Calculated properties

SiBOxNy glass (Si:B = 63:37, O:N = 69:31) by r2SCAN meta-GGA (remark: a learned potential made the glass) => static dielectric constant 4.46
Si–N glass (58 at.% Si and 42 at.% N, 2.717 g/cc) by r2SCAN with HSE06's shift (remark: a learned potential made the glass; this method failed a lab check: refractive index) => refractive index at 633 nm 2.947
HfSiOxNy glass (Hf:Si = 50:50, O:N = 50:50) by r2SCAN with HSE06's shift (remark: a learned potential made the glass) => calculated Tauc gap 3.75 eV, refractive index at 633 nm 2.153
Ti0.9Al0.1O1.95 glass by r2SCAN with HSE06's shift (remark: a learned potential made the glass) => calculated Tauc gap 4.07 eV, refractive index at 633 nm 2.344
Ge0.32As0.16Te0.4Se0.12 glass by r2SCAN with HSE06's shift (remark: a learned potential made the glass; this method failed a lab check: Tauc gap, between like materials) => calculated Tauc gap 0.623 eV
amorphous Hf78Nb17Al5 oxide by r2SCAN meta-GGA (remark: a learned potential made the glass) => static dielectric constant 19.7
Sb0.4Te0.22S0.38 glass by r2SCAN+rVV10 (remark: a learned potential made the glass) => density 4.858 g/cm³, Young's modulus 20.2 GPa, mean coordination 2.53, mean bond length 2.647 Å, formation energy -0.130 eV/atom
Nb0.58Bi0.34Si0.08O2.12 glass by r2SCAN with HSE06's shift (remark: a learned potential made the glass) => calculated Tauc gap 3.96 eV, refractive index at 633 nm 2.181
Hf0.73Si0.11Ti0.11Ta0.05O2.025 glass by r2SCAN meta-GGA (remark: a learned potential made the glass) => static dielectric constant 16.4
SiAlOxNy glass (Si:Al = 70:30, O:N = 30:70) by r2SCAN with HSE06's shift (remark: a learned potential made the glass) => calculated Tauc gap 4.81 eV, refractive index at 633 nm 1.893
Si0.7Al0.2Ca0.1O1.8 glass by r2SCAN+rVV10 (remark: a learned potential made the glass) => density 2.407 g/cm³, Young's modulus 72.7 GPa, mean coordination of the cations 4.21, mean bond length 1.764 Å, formation energy -3.06 eV/atom
HfAlOxNy glass (Hf:Al = 70:30, O:N = 50:50) by r2SCAN with HSE06's shift (remark: a learned potential made the glass) => calculated Tauc gap 3.43 eV, refractive index at 633 nm 2.333
amorphous Si59La35B6 oxide by r2SCAN with HSE06's shift (remark: a learned potential made the glass) => refractive index at 633 nm 1.708
amorphous Pb50Bi15Te35 oxide by r2SCAN with HSE06's shift (remark: a learned potential made the glass) => calculated Tauc gap 3.26 eV, refractive index at 633 nm 2.246
Ge0.5Si0.11S0.39 glass by r2SCAN+rVV10 (remark: a learned potential made the glass) => density 3.574 g/cm³, Young's modulus 41.7 GPa, mean coordination 3.20, mean bond length 2.353 Å, formation energy -0.168 eV/atom
Ge0.1Sb0.6Te0.09S0.21 glass by r2SCAN with HSE06's shift (remark: a learned potential made the glass) => refractive index at 1550 nm 4.961
Hf0.83Lu0.12La0.05O1.915 glass by r2SCAN+rVV10 (remark: a learned potential made the glass) => density 9.279 g/cm³, Young's modulus 131 GPa, mean coordination of the cations 6.42, mean bond length 2.146 Å, formation energy -3.75 eV/atom
amorphous Si72Y28 oxynitride with 35% N by r2SCAN+rVV10 (remark: a learned potential made the glass) => density 3.534 g/cm³, Young's modulus 123 GPa, mean coordination of the cations 4.69, mean bond length 1.939 Å, formation energy -2.50 eV/atom
glassy Si0.92Ti0.08Ox by r2SCAN with HSE06's shift (remark: a learned potential made the glass) => calculated Tauc gap 5.07 eV, refractive index at 633 nm 1.511
amorphous Si90B10 oxide by r2SCAN+rVV10 (remark: a learned potential made the glass) => density 2.159 g/cm³, Young's modulus 58.9 GPa, mean coordination of the cations 3.91, mean bond length 1.602 Å, formation energy -2.92 eV/atom
Zn0.62W0.2Ga0.18O1.49 glass by r2SCAN with HSE06's shift (remark: a learned potential made the glass) => refractive index at 633 nm 1.954
Ag0.15Sb0.21Te0.56Se0.08 glass by r2SCAN+rVV10 (remark: a learned potential made the glass) => density 6.282 g/cm³, Young's modulus 26.2 GPa, mean coordination 3.35, mean bond length 2.861 Å, formation energy 2.18e-05 eV/atom
AlSiOxNy glass (Al:Si = 57:43, O:N = 72:28) by r2SCAN meta-GGA (remark: a learned potential made the glass) => static dielectric constant 7.47
Hf0.5Nb0.37Ta0.13O2.25 glass by r2SCAN+rVV10 (remark: a learned potential made the glass) => density 6.827 g/cm³, Young's modulus 98.8 GPa, mean coordination of the cations 5.94, mean bond length 2.036 Å, formation energy -3.26 eV/atom
Si0.56Al0.32Zr0.12O1.84 glass by r2SCAN meta-GGA (remark: a learned potential made the glass) => static dielectric constant 6.03
amorphous Si65Na30B5 oxide by r2SCAN with HSE06's shift (remark: a learned potential made the glass) => calculated Tauc gap 6.11 eV, refractive index at 633 nm 1.506
HfSiAlOxNy glass (Hf:Si:Al = 75:16:9, O:N = 50:50) by r2SCAN+rVV10 (remark: a learned potential made the glass) => density 8.576 g/cm³, Young's modulus 158 GPa, mean coordination of the cations 5.49, mean bond length 2.071 Å, formation energy -2.52 eV/atom
Ge–Te–Se glass (20 at.% Ge, 30 at.% Te and 50 at.% Se) by r2SCAN+rVV10 (remark: a learned potential made the glass) => density 4.650 g/cm³, Young's modulus 15.6 GPa, mean coordination 2.45, mean bond length 2.489 Å, formation energy -0.0820 eV/atom
As0.43Sb0.2Te0.3Se0.07 glass by r2SCAN with HSE06's shift (remark: a learned potential made the glass) => refractive index at 1550 nm 4.703
La0.64Nb0.36O1.86 glass by r2SCAN with HSE06's shift (remark: a learned potential made the glass) => calculated Tauc gap 4.75 eV, refractive index at 633 nm 2.103
Zn0.6W0.2Ge0.11In0.09O1.555 glass by r2SCAN meta-GGA (remark: a learned potential made the glass) => static dielectric constant 14.1
Zn0.58Ga0.42O1.21 glass by r2SCAN meta-GGA (remark: a learned potential made the glass) => static dielectric constant 12.5